DFT results

hydrogen interstitial in melt-quenched amorphous InGaZnO₄ (270 K/ps), 168-atom supercell, sample 5, EF at the CBM, referenced to ½H₂
functional: HSE06 hybrid DFT
remark: a learned potential made the glass; not checked against measurements
defect formation energy at the lowest-energy site, q = +1: -1.01 eV
minimum formation energy across sites in the -1 charge state, excluding non-hydride configurations at -1: 0.25 eV